DFT results

compound, symmetry, functional, result
LiPmSmZn, P4mm, r²SCAN, Pm site magnetic moment without 4f moments 0.10 μB; Sm site magnetic moment without 4f moments 0.05 μB
DyF8Li2Zr, I-4, r²SCAN, Zr site magnetic moment without 4f moments 0.49 μB